rock-salt indium monoarsenide(100) (space group No. 225)
functional: r2SCAN
surface energy per unit area: 0.42 J/m^2
experiment: InAs (F-43m): surface energy = 0.43 J/m² (single crystal, (110) face, indentation)

NaSbSeS (space group No. 9)
functional: r²SCAN+rVV10
cell volume per atom: 26.2 Å³/atom

PbPtSe3 (space group No. 62), temperature: 600, bands: hse06, carriers: electrons, doping: 19
functional: r²SCAN's bands fitted to HSE06's (with spin-orbit coupling)
Eg of the adopted band structure in HSE06 with spin-orbit interaction: 0.47 eV

Li5Ta3O10 (space group No. 2)
functional: r2SCAN
elastic shear modulus: 48 GPa
elastic modulus (E): 123 GPa

MnBeB3(110) (space group No. 10)
functional: r2SCAN
surface energy per unit area: 2.12 J/m^2

TlAgTiTe3 (space group No. 63)
functional: r2SCAN
volumetric mass density: 7.22 g/cc
cohesive energy: 3.21 eV atom⁻¹
DOS at the Fermi level: 0.095 per eV per atom

PtZn3(111) (space group No. 221)
functional: r2SCAN
surface energy per unit area: 1.01 J/m^2

NiBe3 (space group No. 221)
functional: r2SCAN
net magnetization: 0.00 Bohr magnetons per atom

Li2AcAlS4 (space group No. 40)
functional: r2SCAN
net magnetization: 0.00 Bohr magnetons per atom

HfSeS2 (space group P21/m)
functional: TASK
theoretical TASK band gap indirectness (E_dir − Eg): 0.08 eV

Cu2HgSiSe3S (space group No. 8)
functional: r2SCAN
E_f: -0.39 eV atom⁻¹

In6WO12 (space group R-3)
functional: Boltzmann equation in r²SCAN
off-diagonal fraction κOD/κL at 300 K (BTE, r2SCAN): 19.11 %
ratio of maximum to minimum directional lattice thermal conductivity at 300 K from the Boltzmann transport equation with the r2SCAN functional: 1.26
worst-direction phonon thermal conductivity kph at 300 K (Boltzmann transport, r2SCAN): 3.23 W/(m K)
mean relative phonon linewidth at 300 K (r2SCAN): 3.9 %
r²SCAN-calculated mean κph at 300 K: 3.5 W/(m K)